Simulation summary

crystal, symmetry, system, functional, remark, energy of formation [eV per atom]
Ga4P2AsSb, Pmm2, -, SCAN, doubtful: it includes the strain energy of another functional's geometry, -0.31
TaCu5, "P6322, #182", -, rSCAN, doubtful: it includes the strain energy of another functional's geometry, 0.18
AgSn, "R-3m, #166", -, r²SCAN+D3(BJ), doubtful: it includes the strain energy of another functional's geometry, 0.11
TiNiSi, P-62m, -, GGA-PBE, doubtful: it includes the strain energy of another functional's geometry, -0.80
ordered Sn0.5Ge2.5N4, "R-3m, #166", -, rev-vdW-DF2, -, 0.04
Pb2ZrNbO6, "Fm-3m, #225", -, GGA-PBEsol, -, -2.28
Pt3Pd5, "Cmm2, #35", -, MACE-MPA-0 (machine-learned potential), -, -0.03
AlNbCo6, "P4/mmm, #123", -, r²SCAN, doubtful: it includes the strain energy of another functional's geometry, -0.06
LuAl2GaO6, "R3, #146", -, SevenNet-l3i5 (machine-learned potential), -, -2.83
CdMn2GeO5, "P4/nmm, #129", -, PBE+U, -, -1.89
ZnRuP2, "R3m, #160", -, PET-MAD-S 1.6 (machine-learned potential), -, -0.15
Rb2RuF6, "P-3m1, #164", -, vdW-DF-C09, doubtful: it includes the strain energy of another functional's geometry, -2.56
ScIn3Al2N6, "Cm, #8", -, PET-OMat-S (machine-learned potential), -, -0.68
strontium yttrium ruthenate, "R-3, #148", -, LDA, doubtful: it includes the strain energy of another functional's geometry, -2.78
Co5Pt3Ni2, "P4/mmm, #123", -, AM05, doubtful: it includes the strain energy of another functional's geometry, 0.00
Ir2CoAl3, C2/m, -, SevenNet-0 (machine-learned potential), -, -0.85
Zn2Ge, Fd-3m, -, GGA-PBEsol, -, 0.18
ordered Ga0.5Al1.5O3, "R32, #155", -, revTPSS, doubtful: it includes the strain energy of another functional's geometry, -2.79
HfTaC2, P-4m2, -, GGA-PBE, doubtful: it includes the strain energy of another functional's geometry, -0.27
RuCoSi4, "R-3m, #166", -, r²SCAN, doubtful: it includes the strain energy of another functional's geometry, -0.33
Sn2SSe, R-3m, R-3m order with 38% unlike pairs, LAK, doubtful: it includes the strain energy of another functional's geometry, -0.29
La2TiFeO6, "P4/mmm, #123", -, r²SCAN+rVV10, doubtful: it includes the strain energy of another functional's geometry, -3.23
ordered PtGe0.375Si0.625, "Cm, #8", -, GGA-PBEsol, -, -0.64
Y2Sc3InN6, "Cm, #8", -, GGA-PBE, -, -1.44